Computed values

| Formula | Theory | Result |
|---|---|---|
| As_Si in the film at the a-Ti0.50Si0.50/Si interface (sample 6, site 10, neighbors: 4 Ti, 4 Si) | PET-MAD (a learned potential, unrelaxed) | segregation energy relative to the bulk 0.113 eV |
| oxygen on Mo(110) at +2% strain | the mean of r2SCAN and BEEF-vdW | E_ads(O) at 1/4 ML -4.30 eV; incremental adsorption energy of O from 1/4 to 1/2 ML coverage -4.02 eV; differential O adsorption energy from 1/2 to 1 ML -3.50 eV; work function change at 1/4 ML 0.02 eV; perpendicular stretch frequency ν⊥ of O adatoms at 1/4 ML 468 1/cm; E(swapped) − E(unswapped) for the top two layers under oxygen 0.00 eV/atom |
| P in a void of the film (site 1, with 1 Ti, 2 Ge and 4 Si as neighbours) at a contact of amorphous Ti0.50(Si,Ge)0.50 on Si0.5Ge0.5, sample 14 | r2SCAN meta-GGA | extra volume due to the impurity atom 11.6 Å3; residual energy after dopant removal 0.00040 eV; magnitude of the irreversible volume change left after dopant removal 0.10 Å3 |
| Sb for Ge in plane 1 (site 1, with 1 Ti, 2 Ge and 2 Si as neighbours) at a contact of amorphous Ti0.33(Si,Ge)0.67 on Si0.5Ge0.5, sample 4 | PET-MAD (a learned potential, unrelaxed) | segregation energy relative to the bulk -0.462 eV |
| (10-11) grain boundary in ruthenium with sulfur replacing the host atom at the more open site | LDA (SIESTA, unrelaxed, basis: double-ζ polarised, transmission mesh ang: 100) | area-specific resistance (ASR) 0.6193 fΩ m² |
| O adsorbed on monolayer Al on V(110) | PET-MAD (a learned potential) | E_ads(O) at 1/4 ML -4.91 eV; incremental adsorption energy of O from 1/4 to 1/2 ML coverage -4.97 eV; differential O adsorption energy from 1/2 to 1 ML -5.66 eV; perpendicular stretch frequency ν⊥ of O adatoms at 1/4 ML 404 1/cm |
| (10-11) grain boundary in Ru with interstitial O at site 2 and substitutional O at the loose site | PET-MAD (a learned potential) | per-defect segregation energy -1.65 eV; γGB -3.62 J m⁻²; excess volume 1.54 Å |
| Si hop via Si1+–O–Si4+ at the (111) Si/SiO2 interface (model A, across 17, θ_Si–O–Si = 139°) | r2SCAN (VASP, on a learned potential's structure, mesh: 2) | E_form vs. the atom in crystalline Si 4.79 eV; reaction energy ΔE for the diffusion step -0.276 eV |
| (11-22) Ru grain boundary containing one C atom in each of interstitial voids 1 and 2 | PET-MAD (a learned potential) | per-defect segregation energy -0.362 eV; γGB 0.0451 J m⁻²; excess volume 0.511 Å |
| Ga_Si at film site 8 (coordinated by 6 Ti and 2 Si) of the a-Ti0.50(Si,Ge)0.50/Si0.5Ge0.5 contact (sample 4) | a tunnelling model on r2SCAN (VASP, relaxed) | log10 of the specific contact resistance in Ω cm² -9.02 |
| Si hopping along CH2(for O)-Si⁴⁺-O at a Si(001)/SiO2 interface, model A (around 3: Si-O-Si 124° and 162°) at -5.0% strain | PET-MAD (a learned potential) | E_form vs. the atom in crystalline Si 4.16 eV; reaction energy ΔE for the diffusion step 0.405 eV |
| substitutional Sb on Si site 1 (1 Ni and 3 Si neighbors) in layer 1 of the a-Ni0.50Si0.50/Si interface (sample 4) | a tunnelling model on HSE06+SOC | log10 of the specific contact resistance in Ω cm² -8.84 |
| substitutional B on Ge site 6 of plane 4, with 2 Ge and 2 Si nearest neighbors, in wide sample 6 of an amorphous Ti0.50(Si,Ge)0.50 contact to Si0.5Ge0.5 | a tunnelling model on r2SCAN (VASP, relaxed) | log10 of the specific contact resistance in Ω cm² -9.34 |
| a Σ11(332) grain boundary in Cu | LDA (CP2K, unrelaxed, minimal basis) | area-specific resistance (ASR) 0.1848 fΩ m² |
| Σ11(113) grain boundary in Rh with B for its roomy atom and Si for its tight atom, in a 2-fold cell | PET-MAD (a learned potential) | per-defect segregation energy 0.0698 eV; γGB 0.524 J m⁻²; excess volume 0.961 Å |
| B for Si in plane 2 (site 1, with 4 Si as neighbours) at a contact of amorphous Ni0.50Si0.50 on Si, sample 1 | r2SCAN (VASP, relaxed) | segregation energy relative to the bulk -0.459 eV; n-SBH change 0.213 eV; extra volume due to the impurity atom -9.27 Å3 |